Simulation summary

Cl substituting for S (site 2 of 3) in La3CuGeS7 (space group P63) (1 in 14) was studied in DFT (PBEsol), where its substitution energy equals 0.60 eV.
V substituting for Si in C40 CrSi2 (space group P6222) (1 in 18) was studied in PET-OMat-S (machine-learned potential), where its substitution energy equals 0.65 eV.
Within LAK, the Bi_{Y} defect (next to 6 Se) in Y4Se3S (space group Pm-3m) (1 of 16 replaced) (remark: doubtful: it includes the strain energy of another functional's geometry) is found to have a substitution energy of 3.44 eV.
Within hybrid DFT (HSE06), the Pb_{In} defect in Pd2InS3 (space group P-3m1) (1 of 6 replaced) (remark: doubtful: the cells may differ in a second way, such as a distortion that only some of them made, so their differences needn't come from the stated change) is found to have a substitution energy of -0.01 eV.
Within DFT (PBEsol), the P_{O} defect in barium tungstate (space group C2/c) (1 of 16 replaced) is found to have a substitution energy of 6.05 eV.
Within DFT (r2SCAN), Ni substituting for Zn in chalcopyrite ZnSnAs2 (space group I-42d) (1 in 8) is found to have a substitution energy of 1.02 eV.
Within DFT (PBEsol), Zn substituting for Mg in MgNi2Cu3 (space group P6/mmm) (1 in 6) is found to have a substitution energy of 0.67 eV.
The Mn_{Sb} defect in famatinite-type Cu3SbSe4 (1 of 4 replaced) was studied in DFT (PBEsol), where its substitution energy equals -0.25 eV.
The S_{P} defect (site 1 of 5) in Al3B5P5As3 (space group P3m1) (1 of 15 replaced) was studied in OFR2 (remark: doubtful: it includes the strain energy of another functional's geometry), where its substitution energy equals 1.09 eV.
Within DFT (PBEsol), the Pb_{Nb} defect in Nb3Te4 (space group P6_3/m) (1 of 12 replaced) is found to have a substitution energy of 2.59 eV.
Within hybrid DFT (HSE06), Co substituting for Ni in Ru2PtNiAl4 (space group P4/mmm) (1 in 4) (remark: doubtful: it includes the strain energy of another functional's geometry) is found to have a substitution energy of 0.32 eV.
Within DFT (PBEsol), the Pt_{Nb} defect in cubic niobium-tin (1 of 24 replaced) is found to have a substitution energy of -1.15 eV.
Within PET-OMat-S (machine-learned potential), the Se_{As} defect (site 3 of 4) in In3Ga3P2As4 (space group P1) (1 of 8 replaced) is found to have a substitution energy of -0.36 eV.
Within MACE-MPA-0 (machine-learned potential), the Hf_{Ti} defect in Ti2NbAl9 (space group I4/mmm) (1 of 8 replaced) is found to have a substitution energy of 0.09 eV.
The Cl_{P} defect in zinc blende gallium phosphide (space group F-43m) (1 of 16 replaced) was studied in DFT (LDA) (remark: doubtful: it includes the strain energy of another functional's geometry), where its substitution energy equals 1.70 eV.
Within DFT (r2SCAN), Zn substituting for In (site 2 of 4) in Ni6CuIn5 (space group P-6m2) (1 in 15) is found to have a substitution energy of 0.13 eV.